First-principles data

Task: estimate the PBEsol result for Cl substituting for N at the (10-12) twin boundary in WC-type TaN (one solute atom per 0.69 nm²) (remark: not checked against measurements).
Answer: segregation energy from a substitutional site in bulk TaN (negative if bound) (most stable site) -2.36 eV